At the PBEsol level, the v(B) (q = 0) defect in Al₂BP₃ (I-4m2, no. 119) (30-atom cell, from the pure elements) shows a formation energy E_f of 2.26 eV.